## alpha-cristobalite SiO2 (101) surface carrying 4.9 × 10¹⁴ single silanols/cm², band of the Hf-Cl stretch of Cl bonded to Hf (one mode per cell) at the reacting site after the step O-HfCl3* + H2O → O-HfCl2(OH)* + HCl (earlier: HfCl4 binds at O-H and loses Cl as HCl), cell area 1.6 nm²
rev-vdW-DF2 results
remark: not checked against measurements; the product may have lower forms; less sure, as it couples to atoms that were held
infrared band strength per cell for out-of-plane polarisation: 29 km/mol

## diamond-cubic germanium [No. 227], Ir on a lattice site, net charge -1 e
r2SCAN + T-matrix results
remark: not checked against measurements; rough, as its electronic state depends on the k-points
first (lowest) phonon-scattering resonance frequency, from phase shifts, whether sharp or broad: 0.94 THz

## the reaction Ru(chd)(CO)3* → Ru(CO)3* + chd* on Al-terminated RuAl(100) precovered with 4.3 C2H5 per nm², 1.61 nm² cell, chd: 1,3-cyclohexadiene
rev-vdW-DF2 results
remark: this method missed its lab check on clean surfaces' barriers; any barrier to entering the layer is left out
ETS − E(gas-phase reactant): 0.19 eV

## alpha-quartz GeO2 [P3121], B on Ge's site, net spin 1 μB at charge 0 and 0 μB at charge -1
DD-r2SCAN results
remark: such values missed their lab check
vertical emission energy for recombination of a conduction band electron with the defect in charge state 0: 1.99 eV
vertical excitation energy from the defect level to the CBM, initial charge state -1: 5.98 eV
vertical emission energy for radiative hole capture at charge state -1: 1.84 eV
vertical excitation energy from the VBM to the defect level, initial charge state 0: 5.84 eV

## As_Ga near the Al2O3/cation-terminated In0.5Ga0.5As(001) interface, 0.6 Å from interface 1 toward the In0.5Ga0.5As bulk, top cation-terminated (001) In0.5Ga0.5As/Al2O3 boundary, bonds to 2 As + 2 O
TASK results
remark: one site in one model; one charge is only metastable; the same calculation in HSE06 missed its lab check
ε(-1/-2) − E_VBM, In0.5Ga0.5As: 1.62 eV

## WO3 [P21/c], Cd on W's site
DFT-HSE06 results
remark: a charge may not be stable; the host's gap is unsure
(3+/2+) charge transition level above the VBM: 0.89 eV
(3+/2+) charge transition level below the CBM: 2.28 eV
(2+/+) charge transition level above the VBM: 1.35 eV
(2+/+) charge transition level below the CBM: 1.81 eV
(+/0) charge transition level above the VBM: 1.44 eV
(+/0) charge transition level below the CBM: 1.72 eV

## amorphous Ga-Zn-O with Ga:Zn = 2:1, O atom (bonded to 3 Ga at 1.84 to 2.00 Å), quenched structure 8, no defects
r2SCAN with semicore states results
remark: such values missed their lab check; a learned potential made the glass
electric quadrupole coupling constant C_Q of the O-17 nucleus: 4.39 MHz

## monoclinic gallium oxide, Au on the Ga site, 1 × 10²⁰ charge-neutral defects per cm³ on octahedral gallium sites, mean over crystal directions
PBEsol (partly with r2SCAN force constants) + T-matrix and Boltzmann transport results
remark: the same calculation in r2SCAN missed its lab check; probably a little high, from the phonon mesh
κL reduction at 300 K: 21 %
1/κ_defective − 1/κ_pristine at 300 K: 15 m K/kW

## near-interface carbon interstitial in Al2O3/4H-SiC(0001), 5.4 Å into the 4H-SiC from interface 2, the C face, (000-1), of 4H-SiC against Al2O3, bonded to 1 C + 2 Si at charge +2, bonded to 4 Si at charge -2, Fermi level at the VBM of 4H-SiC, against graphite
HISS results
remark: one site in one model; the defect moves or rebonds away from this site; its depth differs with its charge; not checked against measurements
formation energy of the defect with charge q = -2: 12.48 eV

## BaTiO3 perovskite (1 Ga replacing Ti, 1 H interstitial, 8-f.u. cell), lowest-energy configuration found, zero stress, space group P1, pseudocubic axes a ≤ b ≤ c, single-domain response at 0 K and constant strain
r2SCAN+rVV10 with PBEsol's Born charges and ε∞ results
remark: this method missed its lab check; the cell is polar, so this may be a frozen ferroelectric's response
mean static relative permittivity: 83.1
static dielectric constant along a: 176
b-axis static k value: 41.1
c-axis static dielectric constant: 32.5

## SiH3N(CH3)2 adsorbed on Ni-terminated δ-Ni2Si(100) (axes b < a < c) precovered with 22.9 Ni per nm², surface cell area 1.05 nm²
RPBE//rev-vdW-DF2 results
remark: the same calculation in rev-vdW-DF2 missed its lab check on clean surfaces; a pose with a barely broken bond is lower; an adsorbed state may be short-lived; it may split as it lands; the clean surface was searched harder than the layer
change in adsorbate binding energy from the clean surface (positive = weakened, negative = strengthened): 0.28 eV

## the fourth transition state in the aqueous cleavage of the Si-N bond of Si(OH)3-NHSiH3 (a cluster model of silicon nitride) by F⁻, 6 further explicit waters, etchant at 1 mol/L, associative path; at this point: Si-N breaks
B3LYP-D4/C-PCM results
Si–N_LG distance (LG: leaving group): 2.344 angstrom
magnitude of the imaginary wavenumber: 180 1/cm